Relaxed structures from a DFT study of the reaction O-H* + SiH(NMe2)3 → O-SiH(NMe2)2* + HNMe2 (first ligand exchange) on hydroxylated wurtzite ZnO(10-10), with 3.0 terminal OH, 3.0 bridging OH and 3.0 H2O per nm²

They can include metastable forms and reference structures, such as a clean host or a free molecule. Learned potentials proposed many of the starting structures, and made any amorphous part.

A slab (C6H51N3O80SiZn64), relaxed in r2SCAN+rVV10 with the first 88 atoms held:
205
Lattice="12.9027 0 0 0 10.3924 0 0 0 32.5" pbc="T T F"
H 1.854 4.167 6.003
H 8.318 4.17 6.008
H 1.847 9.373 6
H 8.319 9.37 6.008
H 6.069 4.037 6.57
H 12.515 4.037 6.569
H 6.075 9.238 6.571
H 12.517 9.236 6.568
O 1.286 4.003 6.761
O 5.088 4.026 6.765
O 7.744 4.007 6.762
O 11.533 4.026 6.764
O 1.282 9.206 6.76
O 5.092 9.226 6.764
O 7.747 9.205 6.763
O 11.533 9.224 6.76
H 4.942 3.122 7.176
H 11.389 3.121 7.174
H 4.946 8.321 7.171
H 11.388 8.32 7.169
H 1.544 2.453 7.562
H 7.999 2.456 7.565
H 1.546 7.647 7.561
H 8.002 7.651 7.565
O 4.84 1.925 8.349
O 11.291 1.925 8.347
Zn 1.596 5.087 8.326
Zn 8.048 5.091 8.327
O 4.841 7.121 8.347
O 11.292 7.121 8.347
Zn 1.595 10.286 8.326
Zn 8.048 10.287 8.33
Zn 4.858 0.016 8.388
Zn 11.307 0.016 8.384
O 1.598 1.899 8.387
O 8.049 1.902 8.389
Zn 4.857 5.212 8.388
Zn 11.308 5.212 8.388
O 1.599 7.095 8.386
O 8.051 7.097 8.39
Zn 3.285 2.573 9.286
Zn 6.37 2.577 9.334
Zn 9.738 2.574 9.289
Zn 12.822 2.575 9.333
O 3.223 4.545 9.29
O 9.675 4.546 9.292
Zn 3.287 7.769 9.285
Zn 6.372 7.772 9.333
Zn 9.739 7.77 9.288
Zn 12.823 7.772 9.332
O 3.223 9.742 9.289
O 9.676 9.742 9.292
O 0.008 4.541 9.365
O 6.46 4.542 9.366
O 0.007 9.737 9.365
O 6.46 9.737 9.367
O 3.217 1.942 11.145
O 9.669 1.943 11.146
O 3.217 7.139 11.144
O 9.669 7.139 11.147
O 0 1.941 11.18
O 6.451 1.942 11.181
Zn 0.002 5.164 11.217
Zn 3.221 5.161 11.169
Zn 6.453 5.164 11.218
Zn 9.673 5.161 11.171
O 0 7.138 11.18
O 6.451 7.138 11.181
Zn 0.001 10.359 11.217
Zn 3.221 10.357 11.169
Zn 6.452 10.36 11.218
Zn 9.673 10.357 11.171
Zn 1.617 2.58 12.08
Zn 4.825 2.575 12.082
Zn 8.068 2.58 12.08
Zn 11.278 2.576 12.082
O 1.624 4.546 12.136
O 4.824 4.545 12.131
O 8.075 4.546 12.136
O 11.277 4.545 12.132
Zn 1.617 7.776 12.079
Zn 4.826 7.771 12.081
Zn 8.068 7.777 12.08
Zn 11.279 7.772 12.082
O 1.623 9.742 12.136
O 4.824 9.74 12.131
O 8.075 9.743 12.136
O 11.276 9.74 12.132
O 1.597 1.963 13.954
O 4.843 1.961 13.958
O 8.05 1.963 13.955
O 11.295 1.96 13.958
Zn 1.608 5.189 13.99
Zn 4.842 5.182 13.984
Zn 8.058 5.191 13.989
Zn 11.293 5.182 13.983
O 1.596 7.158 13.951
O 4.846 7.154 13.953
O 8.049 7.159 13.954
O 11.291 7.155 13.956
Zn 1.609 10.387 13.989
Zn 4.844 10.381 13.983
Zn 8.06 10.387 13.99
Zn 11.293 10.38 13.984
Zn 3.216 2.582 14.879
Zn 6.449 2.579 14.918
Zn 9.67 2.582 14.878
Zn 12.901 2.58 14.92
O 0 4.557 14.927
O 3.223 4.554 14.9
O 6.454 4.557 14.929
O 9.672 4.554 14.902
Zn 3.219 7.781 14.864
Zn 6.448 7.776 14.916
Zn 9.668 7.779 14.876
Zn 12.898 7.777 14.912
O 0.002 9.755 14.93
O 3.223 9.754 14.901
O 6.454 9.754 14.93
O 9.674 9.752 14.906
O 3.208 1.958 16.729
O 9.665 1.957 16.729
Zn 3.301 5.191 16.745
Zn 9.749 5.192 16.744
O 3.218 7.157 16.707
O 9.66 7.157 16.726
Zn 3.303 10.387 16.746
O 6.446 1.962 16.797
O 12.899 1.963 16.799
Zn 6.38 5.188 16.786
Zn 12.836 5.186 16.786
O 6.444 7.161 16.794
O 12.89 7.161 16.788
Zn 6.382 10.382 16.79
Zn 9.753 10.385 16.751
Zn 12.832 10.384 16.788
Zn 4.812 2.631 17.7
Zn 11.269 2.631 17.705
O 1.62 4.511 17.677
O 4.832 4.539 17.735
O 8.07 4.514 17.692
O 11.28 4.54 17.731
Zn 1.622 7.709 17.737
Zn 4.81 7.827 17.701
Zn 11.267 7.826 17.707
O 1.622 9.713 17.688
O 4.831 9.737 17.74
O 8.07 9.711 17.696
O 11.283 9.737 17.743
Zn 1.621 2.515 17.77
Zn 8.074 2.508 17.76
Zn 8.069 7.704 17.756
H 1.676 5.103 18.487
H 8.117 5.071 18.515
H 1.67 10.267 18.513
H 8.122 10.266 18.519
H 4.727 0.543 18.915
H 11.188 0.544 18.918
H 4.735 5.745 18.918
H 11.168 5.724 18.894
O 1.942 6.572 19.249
O 1.921 1.418 19.332
O 4.58 1.445 19.329
O 8.387 1.43 19.329
O 11.043 1.446 19.334
O 4.56 6.644 19.324
O 8.368 6.619 19.325
O 11.015 6.624 19.314
H 3.597 1.456 19.519
H 10.06 1.459 19.523
H 3.558 6.635 19.457
H 10.03 6.635 19.501
H 0.149 9.037 19.949
H 0.14 4.138 20.038
H 1.347 1.594 20.083
H 7.81 1.591 20.08
H 1.434 6.779 20.05
H 7.795 6.784 20.078
H 2.574 8.774 20.635
H 2.536 4.422 20.695
H 11.818 8.415 21.049
C 12.809 8.864 21.009
C 12.802 4.216 21.11
H 11.798 4.634 21.189
H 12.779 3.197 21.52
H 12.77 9.85 21.494
N 0.886 8.002 21.643
C 2.206 4.529 21.739
C 2.215 8.584 21.656
N 0.854 5.043 21.817
H 2.925 7.914 22.143
H 2.286 3.54 22.213
H 2.903 5.201 22.242
H 2.23 9.545 22.189
Si 0.453 6.564 22.506
H 11.869 6.584 22.515
N 1.277 6.642 24.008
H 1.154 8.732 24.116
H 1.313 4.567 24.293
C 1.451 7.885 24.733
C 1.534 5.483 24.839
H 2.499 8.03 25.03
H 2.584 5.45 25.157
H 0.844 7.901 25.648
H 0.916 5.497 25.747

A slab (C6H51N3O80SiZn64), relaxed in r2SCAN+rVV10 with the first 88 atoms held:
205
Lattice="12.9027 0 0 0 10.3924 0 0 0 32.5" pbc="T T F"
H 1.854 4.167 6.003
H 8.318 4.17 6.008
H 1.847 9.373 6
H 8.319 9.37 6.008
H 6.069 4.037 6.57
H 12.515 4.037 6.569
H 6.075 9.238 6.571
H 12.517 9.236 6.568
O 1.286 4.003 6.761
O 5.088 4.026 6.765
O 7.744 4.007 6.762
O 11.533 4.026 6.764
O 1.282 9.206 6.76
O 5.092 9.226 6.764
O 7.747 9.205 6.763
O 11.533 9.224 6.76
H 4.942 3.122 7.176
H 11.389 3.121 7.174
H 4.946 8.321 7.171
H 11.388 8.32 7.169
H 1.544 2.453 7.562
H 7.999 2.456 7.565
H 1.546 7.647 7.561
H 8.002 7.651 7.565
O 4.84 1.925 8.349
O 11.291 1.925 8.347
Zn 1.596 5.087 8.326
Zn 8.048 5.091 8.327
O 4.841 7.121 8.347
O 11.292 7.121 8.347
Zn 1.595 10.286 8.326
Zn 8.048 10.287 8.33
Zn 4.858 0.016 8.388
Zn 11.307 0.016 8.384
O 1.598 1.899 8.387
O 8.049 1.902 8.389
Zn 4.857 5.212 8.388
Zn 11.308 5.212 8.388
O 1.599 7.095 8.386
O 8.051 7.097 8.39
Zn 3.285 2.573 9.286
Zn 6.37 2.577 9.334
Zn 9.738 2.574 9.289
Zn 12.822 2.575 9.333
O 3.223 4.545 9.29
O 9.675 4.546 9.292
Zn 3.287 7.769 9.285
Zn 6.372 7.772 9.333
Zn 9.739 7.77 9.288
Zn 12.823 7.772 9.332
O 3.223 9.742 9.289
O 9.676 9.742 9.292
O 0.008 4.541 9.365
O 6.46 4.542 9.366
O 0.007 9.737 9.365
O 6.46 9.737 9.367
O 3.217 1.942 11.145
O 9.669 1.943 11.146
O 3.217 7.139 11.144
O 9.669 7.139 11.147
O 0 1.941 11.18
O 6.451 1.942 11.181
Zn 0.002 5.164 11.217
Zn 3.221 5.161 11.169
Zn 6.453 5.164 11.218
Zn 9.673 5.161 11.171
O 0 7.138 11.18
O 6.451 7.138 11.181
Zn 0.001 10.359 11.217
Zn 3.221 10.357 11.169
Zn 6.452 10.36 11.218
Zn 9.673 10.357 11.171
Zn 1.617 2.58 12.08
Zn 4.825 2.575 12.082
Zn 8.068 2.58 12.08
Zn 11.278 2.576 12.082
O 1.624 4.546 12.136
O 4.824 4.545 12.131
O 8.075 4.546 12.136
O 11.277 4.545 12.132
Zn 1.617 7.776 12.079
Zn 4.826 7.771 12.081
Zn 8.068 7.777 12.08
Zn 11.279 7.772 12.082
O 1.623 9.742 12.136
O 4.824 9.74 12.131
O 8.075 9.743 12.136
O 11.276 9.74 12.132
O 1.596 1.964 13.953
O 4.84 1.962 13.957
O 8.05 1.963 13.953
O 11.297 1.96 13.958
Zn 1.605 5.19 13.99
Zn 4.835 5.183 13.985
Zn 8.058 5.191 13.988
Zn 11.295 5.182 13.985
O 1.594 7.159 13.951
O 4.841 7.154 13.953
O 8.049 7.159 13.952
O 11.296 7.155 13.958
Zn 1.605 10.387 13.989
Zn 4.842 10.382 13.981
Zn 8.062 10.387 13.988
Zn 11.295 10.38 13.984
Zn 3.215 2.586 14.877
Zn 6.449 2.583 14.911
Zn 9.67 2.582 14.875
Zn 12.901 2.581 14.922
O 0.002 4.559 14.937
O 3.217 4.558 14.909
O 6.451 4.559 14.925
O 9.673 4.554 14.899
Zn -0.001 7.777 14.922
Zn 3.215 7.781 14.871
Zn 6.445 7.776 14.911
Zn 9.669 7.779 14.873
O 0.002 9.755 14.933
O 3.222 9.754 14.895
O 6.455 9.754 14.922
O 9.675 9.751 14.902
Zn 3.308 0 16.737
O 3.206 1.965 16.725
O 9.664 1.957 16.725
Zn 9.746 5.188 16.743
O 3.211 7.158 16.715
O 9.657 7.154 16.722
Zn 9.755 10.384 16.748
O 6.449 1.965 16.788
O 12.9 1.963 16.802
Zn 3.293 5.195 16.757
Zn 6.374 5.19 16.783
Zn 12.834 5.193 16.796
O 6.439 7.162 16.787
O 12.899 7.165 16.801
Zn 6.388 10.385 16.779
Zn 12.836 10.381 16.794
Zn 4.817 2.632 17.694
Zn 11.266 2.628 17.703
O 1.614 4.525 17.714
O 4.829 4.54 17.734
O 8.065 4.513 17.686
O 11.278 4.537 17.731
Zn 8.064 7.704 17.749
Zn 4.809 7.834 17.7
Zn 11.262 7.82 17.702
O 1.631 9.715 17.677
O 4.838 9.742 17.724
O 8.072 9.71 17.69
O 11.282 9.732 17.739
Zn 1.62 2.517 17.769
Zn 8.072 2.507 17.755
Zn 1.63 7.705 17.772
H 1.651 5.072 18.543
H 8.107 5.068 18.51
H 1.703 10.262 18.502
H 8.12 10.265 18.513
H 4.74 0.533 18.894
H 11.177 0.535 18.91
H 4.725 5.747 18.911
H 11.146 5.71 18.895
O 1.959 1.438 19.328
O 4.593 1.437 19.311
O 8.376 1.427 19.325
O 11.032 1.437 19.327
O 1.933 6.638 19.336
O 8.342 6.618 19.32
O 10.986 6.612 19.312
O 4.567 6.651 19.315
H 3.603 1.449 19.49
H 10.049 1.452 19.517
H 10.001 6.625 19.495
H 3.568 6.665 19.47
H 1.432 1.581 20.119
H 7.793 1.589 20.071
H 7.758 6.784 20.065
H 1.508 7.018 20.128
H 12.225 8.436 20.235
H 0.548 9.719 20.173
H 3.082 9.202 20.64
C 12.888 9.061 20.839
H 12.26 9.701 21.476
N 0.893 8.233 21.624
H 3.976 0.875 21.723
H 2.792 6.113 21.747
H 12.488 6.619 21.936
Si 2.446 8.916 21.96
H 4.504 6.219 22.154
H 2.855 2.066 22.394
C 3.49 6.398 22.535
C 0.177 7.335 22.517
C 3.325 1.091 22.571
N 2.327 0.054 22.724
N 3.298 7.781 22.925
H 0.878 6.789 23.146
H 12.385 7.88 23.173
H 3.329 5.729 23.391
H 3.956 1.192 23.468
H 5.275 8.104 23.624
H 0.911 1.223 23.75
C 1.437 0.265 23.845
H 0.687 9.865 23.887
C 4.229 8.2 23.952
H 4.052 9.24 24.226
H 1.971 0.276 24.808
H 4.111 7.586 24.854

A slab (C6H51N3O80SiZn64), relaxed in r2SCAN+rVV10 with the first 88 atoms held:
205
Lattice="12.9027 0 0 0 10.3924 0 0 0 32.5" pbc="T T F"
H 1.854 4.167 6.003
H 8.318 4.17 6.008
H 1.847 9.373 6
H 8.319 9.37 6.008
H 6.069 4.037 6.57
H 12.515 4.037 6.569
H 6.075 9.238 6.571
H 12.517 9.236 6.568
O 1.286 4.003 6.761
O 5.088 4.026 6.765
O 7.744 4.007 6.762
O 11.533 4.026 6.764
O 1.282 9.206 6.76
O 5.092 9.226 6.764
O 7.747 9.205 6.763
O 11.533 9.224 6.76
H 4.942 3.122 7.176
H 11.389 3.121 7.174
H 4.946 8.321 7.171
H 11.388 8.32 7.169
H 1.544 2.453 7.562
H 7.999 2.456 7.565
H 1.546 7.647 7.561
H 8.002 7.651 7.565
O 4.84 1.925 8.349
O 11.291 1.925 8.347
Zn 1.596 5.087 8.326
Zn 8.048 5.091 8.327
O 4.841 7.121 8.347
O 11.292 7.121 8.347
Zn 1.595 10.286 8.326
Zn 8.048 10.287 8.33
Zn 4.858 0.016 8.388
Zn 11.307 0.016 8.384
O 1.598 1.899 8.387
O 8.049 1.902 8.389
Zn 4.857 5.212 8.388
Zn 11.308 5.212 8.388
O 1.599 7.095 8.386
O 8.051 7.097 8.39
Zn 3.285 2.573 9.286
Zn 6.37 2.577 9.334
Zn 9.738 2.574 9.289
Zn 12.822 2.575 9.333
O 3.223 4.545 9.29
O 9.675 4.546 9.292
Zn 3.287 7.769 9.285
Zn 6.372 7.772 9.333
Zn 9.739 7.77 9.288
Zn 12.823 7.772 9.332
O 3.223 9.742 9.289
O 9.676 9.742 9.292
O 0.008 4.541 9.365
O 6.46 4.542 9.366
O 0.007 9.737 9.365
O 6.46 9.737 9.367
O 3.217 1.942 11.145
O 9.669 1.943 11.146
O 3.217 7.139 11.144
O 9.669 7.139 11.147
O 0 1.941 11.18
O 6.451 1.942 11.181
Zn 0.002 5.164 11.217
Zn 3.221 5.161 11.169
Zn 6.453 5.164 11.218
Zn 9.673 5.161 11.171
O 0 7.138 11.18
O 6.451 7.138 11.181
Zn 0.001 10.359 11.217
Zn 3.221 10.357 11.169
Zn 6.452 10.36 11.218
Zn 9.673 10.357 11.171
Zn 1.617 2.58 12.08
Zn 4.825 2.575 12.082
Zn 8.068 2.58 12.08
Zn 11.278 2.576 12.082
O 1.624 4.546 12.136
O 4.824 4.545 12.131
O 8.075 4.546 12.136
O 11.277 4.545 12.132
Zn 1.617 7.776 12.079
Zn 4.826 7.771 12.081
Zn 8.068 7.777 12.08
Zn 11.279 7.772 12.082
O 1.623 9.742 12.136
O 4.824 9.74 12.131
O 8.075 9.743 12.136
O 11.276 9.74 12.132
O 1.597 1.963 13.953
O 4.843 1.961 13.957
O 8.051 1.962 13.953
O 11.294 1.959 13.957
Zn 1.606 5.189 13.991
Zn 4.839 5.182 13.985
Zn 8.06 5.191 13.989
Zn 11.293 5.183 13.985
O 1.595 7.158 13.95
O 4.844 7.154 13.953
O 8.051 7.159 13.953
O 11.293 7.155 13.957
Zn 1.606 10.387 13.989
Zn 4.843 10.381 13.982
Zn 8.062 10.386 13.99
Zn 11.293 10.379 13.984
Zn 3.216 2.584 14.875
Zn 6.45 2.581 14.914
Zn 9.67 2.581 14.878
Zn 12.9 2.581 14.918
O 0 4.558 14.932
O 3.22 4.556 14.904
O 6.453 4.558 14.926
O 9.672 4.554 14.904
Zn 3.217 7.78 14.868
Zn 6.448 7.776 14.913
Zn 9.67 7.778 14.878
Zn 12.9 7.775 14.918
O 0.001 9.753 14.929
O 3.223 9.753 14.896
O 6.455 9.754 14.926
O 9.675 9.751 14.906
O 3.21 1.958 16.723
O 9.665 1.956 16.728
Zn 9.75 5.189 16.748
O 3.215 7.158 16.712
O 9.661 7.155 16.727
Zn 3.307 10.386 16.739
O 6.449 1.964 16.792
O 12.897 1.96 16.795
Zn 3.293 5.194 16.751
Zn 6.379 5.189 16.783
Zn 12.836 5.191 16.794
O 6.443 7.161 16.79
O 12.895 7.164 16.795
Zn 6.387 10.384 16.784
Zn 9.757 10.383 16.752
Zn 12.835 10.379 16.789
Zn 4.815 2.63 17.695
Zn 11.269 2.631 17.702
O 1.616 4.515 17.693
O 4.831 4.538 17.73
O 8.067 4.513 17.691
O 11.281 4.539 17.737
Zn 4.81 7.833 17.701
Zn 11.267 7.821 17.708
O 1.627 9.713 17.68
O 4.836 9.742 17.732
O 8.073 9.711 17.693
O 11.286 9.733 17.744
Zn 1.621 2.515 17.757
Zn 8.074 2.506 17.759
Zn 1.628 7.704 17.763
Zn 8.067 7.704 17.754
H 1.662 5.086 18.515
H 8.11 5.067 18.515
H 1.688 10.267 18.502
H 8.122 10.266 18.517
H 4.726 0.537 18.908
H 11.186 0.535 18.911
H 4.73 5.734 18.89
H 11.16 5.723 18.912
O 1.924 1.434 19.327
O 4.579 1.442 19.319
O 8.381 1.427 19.329
O 11.043 1.438 19.328
O 1.921 6.583 19.288
O 4.573 6.635 19.306
O 8.354 6.623 19.327
O 10.999 6.625 19.325
H 3.595 1.458 19.5
H 10.062 1.452 19.522
H 3.578 6.64 19.468
H 10.012 6.635 19.503
H 1.345 1.598 20.077
H 7.8 1.586 20.077
H 7.774 6.792 20.074
H 1.438 6.866 20.088
H 0.653 9.432 20.187
H 12.118 8.47 20.563
H 2.994 9.035 20.632
C 0.096 8.954 20.995
H 3.695 5.174 21.398
H 3.17 0.753 21.658
H 2.012 5.578 21.744
N 0.929 7.965 21.676
H 12.65 9.746 21.676
Si 2.593 8.415 21.928
C 3.024 5.629 22.139
H 5.47 6.696 22.086
H 12.239 6.768 22.348
N 3.409 6.996 22.43
C 3.109 0.635 22.739
C 0.182 7.331 22.757
C 4.792 7.08 22.862
H 3.072 5.015 23.049
H 2.277 1.252 23.108
H 5.062 8.115 23.076
N 2.938 9.633 23.084
H 4.035 1.037 23.173
H 0.818 6.644 23.315
H 12.684 8.073 23.464
H 4.953 6.488 23.771
C 2.88 9.397 24.511
H 2.78 8.33 24.714
H 3.794 9.752 25.005
H 2.032 9.918 24.977

A slab (C6H51N3O80SiZn64), relaxed in r2SCAN+rVV10 with the first 88 atoms held:
205
Lattice="12.9027 0 0 0 10.3924 0 0 0 32.5" pbc="T T F"
H 1.854 4.167 6.003
H 8.318 4.17 6.008
H 1.847 9.373 6
H 8.319 9.37 6.009
H 6.069 4.037 6.57
H 12.515 4.037 6.569
H 6.075 9.238 6.571
H 12.516 9.236 6.568
O 1.286 4.004 6.761
O 5.088 4.026 6.765
O 7.744 4.007 6.762
O 11.533 4.026 6.764
O 1.282 9.206 6.76
O 5.092 9.226 6.764
O 7.748 9.205 6.763
O 11.533 9.224 6.76
H 4.942 3.122 7.176
H 11.389 3.121 7.174
H 4.946 8.321 7.171
H 11.388 8.32 7.169
H 1.544 2.453 7.562
H 7.999 2.456 7.565
H 1.546 7.647 7.561
H 8.002 7.651 7.565
O 4.84 1.925 8.349
O 11.291 1.925 8.347
Zn 1.596 5.087 8.326
Zn 8.048 5.091 8.327
O 4.842 7.121 8.347
O 11.292 7.121 8.347
Zn 1.596 10.286 8.326
Zn 8.048 10.287 8.33
Zn 4.858 0.016 8.388
Zn 11.308 0.016 8.384
O 1.598 1.9 8.387
O 8.049 1.902 8.39
Zn 4.858 5.212 8.388
Zn 11.308 5.212 8.388
O 1.599 7.095 8.386
O 8.051 7.097 8.39
Zn 3.285 2.573 9.286
Zn 6.37 2.577 9.334
Zn 9.738 2.574 9.288
Zn 12.822 2.575 9.333
O 3.223 4.545 9.29
O 9.675 4.546 9.292
Zn 3.287 7.769 9.285
Zn 6.372 7.772 9.333
Zn 9.739 7.77 9.288
Zn 12.823 7.772 9.332
O 3.223 9.742 9.289
O 9.676 9.742 9.292
O 0.008 4.541 9.365
O 6.46 4.542 9.366
O 0.007 9.737 9.365
O 6.46 9.737 9.367
O 3.217 1.942 11.145
O 9.669 1.943 11.146
O 3.217 7.139 11.144
O 9.669 7.139 11.147
O 0 1.941 11.18
O 6.451 1.942 11.182
Zn 0.002 5.164 11.217
Zn 3.221 5.161 11.169
Zn 6.453 5.164 11.218
Zn 9.673 5.161 11.171
O 0 7.138 11.18
O 6.451 7.138 11.181
Zn 0.001 10.359 11.217
Zn 3.221 10.357 11.169
Zn 6.452 10.36 11.218
Zn 9.673 10.357 11.171
Zn 1.617 2.58 12.08
Zn 4.825 2.576 12.082
Zn 8.068 2.58 12.08
Zn 11.278 2.576 12.082
O 1.624 4.546 12.136
O 4.824 4.545 12.131
O 8.075 4.546 12.136
O 11.277 4.545 12.132
Zn 1.617 7.776 12.079
Zn 4.826 7.771 12.081
Zn 8.068 7.777 12.08
Zn 11.279 7.772 12.082
O 1.624 9.742 12.136
O 4.824 9.74 12.131
O 8.075 9.743 12.136
O 11.276 9.74 12.132
O 1.596 7.158 13.95
O 1.597 1.963 13.953
O 4.843 1.96 13.957
O 8.05 1.962 13.953
O 11.295 1.96 13.957
Zn 1.608 5.189 13.99
Zn 4.842 5.182 13.984
Zn 8.057 5.191 13.988
Zn 11.292 5.183 13.984
O 4.846 7.155 13.952
O 8.048 7.16 13.953
O 11.292 7.155 13.955
Zn 1.607 10.387 13.989
Zn 4.842 10.381 13.983
Zn 8.059 10.386 13.99
Zn 11.293 10.38 13.985
Zn -0.001 2.579 14.92
Zn 3.216 2.582 14.879
Zn 6.449 2.579 14.917
Zn 9.67 2.581 14.877
O 0.001 4.556 14.925
O 3.223 4.554 14.899
O 6.454 4.557 14.928
O 9.671 4.554 14.899
Zn 3.219 7.781 14.865
Zn 6.448 7.776 14.917
Zn 9.668 7.78 14.875
Zn 12.899 7.777 14.912
O 0.002 9.755 14.93
O 3.222 9.754 14.901
O 6.453 9.754 14.93
O 9.673 9.753 14.904
O 3.21 1.958 16.727
O 9.665 1.956 16.727
Zn 3.301 5.191 16.746
Zn 9.747 5.192 16.741
O 3.219 7.157 16.707
O 9.659 7.157 16.723
Zn 3.303 10.387 16.747
O 6.447 1.962 16.795
O 12.901 1.962 16.798
Zn 6.38 5.188 16.787
Zn 12.837 5.187 16.785
O 6.445 7.161 16.795
O 12.892 7.161 16.786
Zn 6.381 10.381 16.79
Zn 9.753 10.384 16.751
Zn 12.834 10.383 16.791
Zn 4.814 2.632 17.7
Zn 11.27 2.629 17.703
O 1.621 4.513 17.676
O 4.832 4.539 17.734
O 8.07 4.513 17.69
O 11.279 4.538 17.723
Zn 1.623 7.703 17.742
Zn 4.811 7.826 17.703
Zn 11.267 7.825 17.704
O 1.623 9.711 17.69
O 4.832 9.737 17.74
O 8.071 9.711 17.695
O 11.283 9.736 17.742
Zn 1.623 2.514 17.77
Zn 8.074 2.506 17.758
Zn 8.07 7.703 17.758
H 1.674 5.101 18.489
H 8.118 5.065 18.515
H 1.672 10.262 18.517
H 8.122 10.265 18.519
H 4.728 0.542 18.914
H 11.185 0.54 18.918
H 4.731 5.744 18.92
H 11.168 5.715 18.88
O 1.927 1.423 19.332
O 4.582 1.446 19.327
O 8.386 1.431 19.329
O 11.04 1.443 19.332
O 1.936 6.573 19.258
O 4.557 6.644 19.325
O 8.374 6.62 19.326
O 11.017 6.616 19.302
H 3.599 1.459 19.517
H 10.056 1.456 19.521
H 3.556 6.635 19.463
H 10.032 6.628 19.494
H 0.1 4.084 19.945
H 0.176 9.056 20.021
H 1.36 1.609 20.087
H 7.81 1.594 20.08
H 1.418 6.783 20.054
H 7.814 6.789 20.088
H 2.482 4.374 20.704
H 2.558 8.705 20.787
C 12.726 4.122 21.011
H 11.788 8.378 21.017
H 11.716 4.527 21.072
C 12.786 8.811 21.054
H 12.699 3.088 21.382
H 12.74 9.76 21.608
C 2.103 4.425 21.735
N 0.821 7.885 21.661
N 0.746 4.93 21.779
C 2.156 8.445 21.775
H 2.164 3.412 22.159
H 2.837 7.729 22.238
H 2.773 5.069 22.308
H 11.737 6.478 22.405
H 2.161 9.362 22.381
Si 0.318 6.439 22.476
N 1.056 6.478 24.025
H 0.929 8.567 24.171
H 1.111 4.397 24.255
C 1.256 5.3 24.845
C 1.17 7.703 24.789
H 2.189 7.835 25.178
H 2.271 5.282 25.262
H 0.487 7.703 25.65
H 0.553 5.273 25.689
